Q: What does DD-PBE0 on HSE06 geometries give for the N-vacancy pair (N_O–V_Al) in theta-Al2O3 (charge -3, spin 1/2, on the Al site with 4 O at a mean 1.77 Å and the O site with 3 Al at a mean 1.83 Å, about Cs symmetry, nucleus: Al with 4 O at 1.76 to 1.83 Å, 2.47 Å from the atom with the most spin, mean of 2 alike)?
A: The ²⁷Al quadrupolar coupling constant is -9.62 MHz and the N↑ − N↓ in the atom's Voronoi cell is -0.004 electrons.